First-principles data

| compound | symmetry | case | functional | remark | result | lab value |
|---|---|---|---|---|---|---|
| ZnN6 | C2 | - | r2SCAN+D3(BJ) | - | ΔE_f 0.37 eV per atom | ZnN6 (phase not stated): formation enthalpy 52 kcal/mol (298.15 K) |
| La4YSe5 | I4/mmm | Cl substituting for Se (next to 6 La), 1 in 25 | mBEEF | - | DOS within ~0.4 eV of E_F 0.598 states/eV per atom | - |
| CdAlSbSe (11-20) | R3m | 19.5 Å film | r²SCAN | - | ionization energy 5.31 eV | - |
| HfSeTe | Cm | antimony atom occupying a tellurium lattice site (site 4 of 5), 1 in 10 | TM | doubtful: it includes the strain energy of another functional's geometry | ΔE_sub 1.40 eV | - |
| Hf3Zr2CN4 | I4/mmm | - | r2SCAN-L | doubtful: it includes the strain energy of another functional's geometry | ΔE_f -1.73 eV per atom | - |
| MgBe2P2 (11-20) | P-3m1 | 12.7 Å film | HSE | - | calculated electronic band gap 1.41 eV | - |
| NaCuC2 | P4/mmm | - | GGA-PBEsol | - | ΔE_f 0.42 eV per atom | - |
| Mg5In | C2/m | - | HISS | doubtful | DOS within ~0.4 eV of E_F 0.323 states/eV per atom | - |
| Zr3FeSi3 | C2/m | Ge substituting for Si (next to 3 Fe), 1 in 18 | GGA-PBEsol | - | ΔE_sub 0.60 eV | - |
| Rb5AuO2Po | P4/mmm | neutral antisite rubidium on the gold sublattice, 36-atom cell | HSE | - | mean outward displacement of first-shell atoms from the defect site 0.398 Å; largest displacement of a host atom 0.398 Å | - |
| Zr3O | P6_322 | scandium atom occupying a zirconium lattice site, 1 in 18 | PET-OMAD-S (machine-learned potential) | - | ΔE_sub -0.22 eV | - |
| Ni7GaP2 (100) | I4/mmm | 3.6 Å film | r²SCAN | - | γ_surf 1.88 J/m² | - |
| GaAl2In3P3Sb3 | Pmm2 | - | LDA | doubtful: it includes the strain energy of another functional's geometry | mixing energy relative to GaAl5P3Sb3 and GaIn5P3Sb3 in the Pmm2 structure 1.127 meV/atom | - |
| YbGa (110) | Pm-3m | 12.4 Å film | MS-PBEl | - | workfunction 3.24 eV | - |
| HfZrSn (10-10) | P-62m | 13.3 Å film | GGA-PBEsol | - | workfunction 3.93 eV | - |
| ordered In0.5Ga0.5N | Cm | arsenic atom occupying a nitrogen lattice site (site 8 of 8), 1 in 16 | HSE | - | ΔE_sub 1.74 eV | - |
| Pb12S10TeSe | C2/m | - | r²SCAN | - | ΔE_f -0.64 eV per atom | - |
| AgC4N3 | Ima2 | 2D form, 1 layer | LDA | - | hole eff. mass (directional harmonic avg.) 1.004 mₑ | - |
| TiRh2Al3 | P4/mmm | - | r2SCAN+SOC | - | DOS within ~0.2 eV of E_F 0.384 states/eV per atom | - |
| La5InTe4 | I4/m | phosphorus atom occupying a tellurium lattice site, 1 in 16 | GGA-PBEsol | - | ΔE_sub 0.09 eV | - |
| In2AlGaS3Se | - | 2D form | LDA | doubtful | ionization energy 6.41 eV | - |
| Ti6As2O | C2/m | - | MACE-MPA-0 (machine-learned potential) | - | bulk modulus 153 GPa | - |
| HgAlGaSe2Te2 | C2 | - | HSE | - | Al–neighbour distance averaged over the 4 closest atoms 2.519 Å | - |
| 4H-AgI | P63mc | sheet, 1 layer | r²SCAN | - | ionization energy 5.96 eV | - |
| CuAl5 | P-3m1 | germanium atom occupying an aluminum lattice site (site 3 of 3), 1 in 20 | GGA-PBEsol | - | ΔE_sub 0.34 eV | - |
| HfSb2 | I4/mcm | - | PET-OMat-S (machine-learned potential) | - | elastic stiffness constant C11 167.1 GPa; elastic stiffness constant C12 64.75 GPa; elastic stiffness constant C13 73.46 GPa; elastic stiffness constant C33 150.5 GPa; elastic stiffness constant C44 -16.90 GPa | - |
| Nb8MoRh7 | I4mm | middle pair | r²SCAN | doubtful: this method may have relaxed the cell to another structure than the given one | DOS within ~0.4 eV of E_F 0.863 states/eV per atom; pair interaction energy E_int (negative values indicate attraction) -0.294 eV | - |
| 2H-BaNiO3 | P63/mmc | - | r²SCAN | - | elastic stiffness constant C44 6.18 GPa; Poisson's ratio (Voigt–Reuss–Hill average) 0.365 | - |
| Sr4Zn | Pm-3m | - | BEEF-vdW | - | DOS within ~0.4 eV of E_F 1.345 states/eV per atom | - |
| V6Au | - | (10-10) film, about 10 Å thick ({541} on the underlying cubic axes), with Mn for the outermost V | HSE | - | calculated electronic band gap 0.00 eV | - |
| HfCu4Al | F-43m | neutral Cu-on-Hf antisite, 48-atom cell | GGA-PBEsol | - | DOS within ~0.4 eV of E_F 0.355 states/eV per atom | - |
| Ti3Se4 | C2/m | - | HISS | - | DOS within ~0.2 eV of E_F 0.333 states/eV per atom | - |